{"compound": "monoclinic WMn3Co4P4", "space_group": "Pm", "system": "+2.25% biaxial strain parallel to (100)", "method": "DFT-r2SCAN", "average DOS within approximately ±0.4 eV of the Fermi level [states/eV per atom]": 0.432, "spin polarisation near the Fermi level [%]": -7.44, "highest spin moment of any atom [μ_B]": 3.454}